{"formula": "Ta-Ni-Cu compound TaNiCu", "sg": "P6̄m2, hexagonal", "xc": "DFT (PBEsol)", "remark": "without LO-TO splitting", "top zone-centre optical mode [cm⁻¹]": 285}
{"formula": "Zr₃VIn₂C₂ (zirconium vanadium indium carbide)", "sg": "P3m1, trigonal", "xc": "MACE-MPA-0 (machine-learned potential)", "remark": "without LO-TO splitting", "top zone-centre optical mode [cm⁻¹]": 485}